(1 1 0)-oriented L21 Co2TiSi surface; r2SCAN; electron work function 4.4 eV
Na3InF6 (P21/c), gap: G0W0; the Bethe-Salpeter equation (on r2SCAN's bands); Bethe-Salpeter binding energy E_b of the first singlet exciton 2.170 eV; energy offset ΔE of the lowest optically bright exciton from the lowest singlet state 274 meV; energy difference ΔE between the first non-dark singlet state and the lowest singlet state 274 meV; total oscillator strength of the first bright excitonic transition 0.81 per nm³; oscillator strength f of the lowest-energy bright exciton, maximized over light polarization 2.4 per nm³; singlet–triplet exchange splitting of the lowest exciton 503.8 meV
Mn5CrO8 (C2/m); r2SCAN+U (remark: the magnetic order is undecided); site magnetic moment (max.) 4.00 Bohr magnetons; saturation magnetic polarisation J_s 0.00 T; lowest energy among non-FM spin configurations, referenced to FM -31 meV per magnetic atom
CdAl4As4S (R3m); r2SCAN; K_0 73 GPa
Mn3GeO6 (R3); HSE06; theoretical band gap 2.4 eV
(10-17)-oriented Ca2Pd3Cu surface (R-3m); r2SCAN; specific surface energy 1.2 J/m²
Mg3Zn (P63/mmc); r2SCAN; theoretical band gap 0.0 eV
ordered Mg0.5Cd0.5Te0.75Se0.25 (C2); r2SCAN+rVV10; total magnetic moment per atom 0.0 μB/atom